Computed values

Si0.5Ge0.5(100)(2×1) with two H per dimer (one on each atom), etch step H2O2(g) → H2O (near the surface, with no covalent bond to it) + O (on the site's neighbour Ge and a further Ge), with the surface's Ge-Ge parted (the first reaction of H2O2 near the Si-Ge back bond of (*Ge)(*GeH)(*Si)SiH), near the site: one Ge that starts bonded to Si at 2.40, Ge at 2.43, Ge at 2.45 and Ge at 2.45 Å, 1.22 nm² cell by transition-state theory on rev-vdW-DF2//r2SCAN+rVV10 (remark: r2SCAN+rVV10 missed its lab check on barriers; another bond may react more easily; one random arrangement of the alloy) -> common logarithm of the rate in s⁻¹ per empty site for crossing the barrier from the gas at 1 Torr and 25 °C -1.0, common logarithm of the rate in s⁻¹ per empty site for crossing the barrier from the gas at 1 Torr and 250 °C 0.8, common logarithm of the rate in s⁻¹ per empty site for crossing the barrier from the gas at 1 Torr and 600 °C 2.0, log10 of the rate constant in s⁻¹ for passage from the adsorbed state through the TS at 25 °C 4.4, log10 of the rate constant in s⁻¹ for passage from the adsorbed state through the TS at 250 °C 7.9, log10 of the rate constant in s⁻¹ for passage from the adsorbed state through the TS at 600 °C 9.9
zinc-blende indium antimonide, Ag substitutional on In (AgIn) by r2SCAN+rVV10 with HSE06 band edges (remark: an unsure finite-size correction; spin-orbit coupling matters here, and is left out; less sure for a partly filled d or f shell; a charge may not be stable; this method missed its lab check) -> double acceptor level (-/2-) above Ev 0.30 eV, double acceptor level (-/2-) below Ec 0.06 eV [experiment: InSb (F-43m): defect level above the valence band 0.022 eV (for Ag, double acceptor, shallower level), defect level above the valence band 50 meV (for Ag, acceptor, second level (doubly ionized))]
copper [Fm-3m, cubic], ordered alloy formed by replacing 1 out of every 16 Cu atoms with Hf, Cu15Hf, no net charge, symmetry Im-3m, stretched along [110], other stresses zero by r2SCAN -> volume change at 1% tensile strain 0.3 %, volume change at 2.5% tensile strain 0.6 %, volume change at 3.8% tensile strain 0.8 %, volume change at 4.4% tensile strain 0.9 %, volume change at 5% tensile strain 1.0 %, volume change at 5.5% tensile strain 1.1 %
gas-phase dissociative electron attachment e⁻ + VCl3(OtBu) → VCl3 + OtBu⁻ by ωB97M-V//ωB97X-D3(BJ) (remark: not checked against measurements) -> thermochemical onset at 0 K 1.49 eV
defect complex of an oxygen vacancy and an added nitrogen atom near the a-HfO2/a-SiO2 heterointerface, distance from interface 1 into the amorphous HfO2: 5.5 Å by HISS (remark: one site in one model; shallow levels aren't counted; the passivant doesn't stay bonded at the defect; the defect moves or rebonds away from this site; includes a wider rearrangement of the stack; a more oxidized form may be more stable) -> stable charge state at the a-HfO2 VBM 5 e, thermodynamically stable charge state for EF at the a-HfO2 CBM -1 e
amorphous In-Ga-Zn oxide (In:Ga:Zn = 3:1:2), O atom (neighbours Zn at 1.98 Å (which has 4 O), Ga at 2.01 Å (5 O), In at 2.14 Å (5 O), In at 2.37 Å (4 O); 2.31 Å from the defect) at an O vacancy with one H 4.0 Å away (charge -1; as H on metal; the missing O was bonded to 2 In and 2 Zn; the metals nearest to the vacant site are In at 1.3 Å, In at 1.7 Å, In at 2.8 Å, Zn at 3.8 Å and Ga at 3.8 Å) by r2SCAN ΔSCF (remark: not checked against measurements; a learned potential made the glass; metals trap two of the electrons, and in HSE06 such forms are almost never as stable as charge +1; without the cell's charged background, about 0.2 eV higher per unit of positive charge) -> O 1s binding energy relative to the average for oxygen in the defect-free film -0.86 eV
amorphous In-Zn oxide (In:Zn = 5:1), O atom (bonded to 3 In; 3.96 Å from the defect) at an O vacancy (charge +2; the missing O was bonded to 4 In; nearest metals In at 2.2 Å, In at 2.2 Å, In at 2.4 Å, In at 2.4 Å and In at 3.0 Å) by r2SCAN (remark: not checked against measurements; a learned potential made the glass; without the cell's charged background, about 0.2 eV higher per unit of positive charge; with the core hole its sign may differ) -> O 1s XPS binding energy shift (initial-state approximation) referenced to the mean of all O sites in the defect-free film 0.03 eV, initial-state O 1s core-level binding energy shift relative to the same atom in the defect-free structure 0.05 eV
amorphous-phase WO3, reaction W-O + H2O → W-OH + H-O of one molecule with one W-O bond, attack on W bonded to 6 O, cleaving one typical 1.94 Å bond to O that bridges 2 W at 121° by PBE0-D3(BJ) on r2SCAN+rVV10 geometries (remark: barely checked against measurements; a learned potential made the glass; its cells are open ones, with large voids; probably about 0.2 eV too low, to judge by coupled cluster on molecules; the search is unsure in glasses with a metal; the highest of 2 saddles; a higher saddle may lie on the way) -> energy of the transition state with respect to the separated reactants (free molecule and glass) 0.46 eV